Simulation summary

We ran HISS on the Ti_{Si}-Be_{Si} associate in 4H-CSi (Si(h) and Si(k) sites, total magnetization 2 μ_B (q = 0) and 1 μ_B (q = -1)) (remark: the spin is unsure; this method missed its lab check) and found that its (0/−1) thermodynamic transition level above the valence band edge is 0.58 eV and its (0/−1) thermodynamic transition level below the conduction band edge is 3.10 eV. We ran DD-RSH-CAM on a Br_{O} center in trigonal LiNbO₃ (remark: a lower state may be missing; this method missed its lab check) and found that its (+5/+1) thermodynamic transition level above the valence band edge is 2.46 eV, its (+5/+1) thermodynamic transition level below the conduction band edge is 3.73 eV, its (+1/0) thermodynamic transition level above the valence band edge is 5.16 eV, its (+1/0) thermodynamic transition level below the conduction band edge is 1.03 eV, its (0/−1) thermodynamic transition level above the valence band edge is 5.58 eV and its (0/−1) thermodynamic transition level below the conduction band edge is 0.61 eV. When a P_{Se} center in MgSe₄Zn₃ in P4̄3m, No. 215 (ordered phase of the alloy) is calculated with DD-RSH-CAM (remark: a charge may not be stable; this method missed its lab check), the (+3/+1) thermodynamic transition level above the valence band edge is 0.28 eV and the (+3/+1) thermodynamic transition level below the conduction band edge is 3.09 eV. When a Mnᵢ center in Al₇BN₈ in Cm, No. 8 (ordered phase of the alloy) is calculated with HSE06 hybrid DFT (remark: a lower state may be missing; less sure for a partly filled d or f shell; the host's gap may be too narrow; this method missed its lab check), the (+3/+2) thermodynamic transition level above the valence band edge is 0.64 eV, the (+3/+2) thermodynamic transition level below the conduction band edge is 4.41 eV, the (+2/+1) thermodynamic transition level above the valence band edge is 2.00 eV, the (+2/+1) thermodynamic transition level below the conduction band edge is 3.05 eV, the (+1/−1) thermodynamic transition level above the valence band edge is 3.54 eV and the (+1/−1) thermodynamic transition level below the conduction band edge is 1.50 eV.